DFT results

We ran r2SCAN+D4 on Ta₁₆SiSe₈ (#99) and found that its ΔE_f is -0.46 eV per atom. We ran DFT-r2SCAN on KY₂Th₆Al₁₄Te₂ (#187) and found that its ΔE_f is -0.66 eV per atom.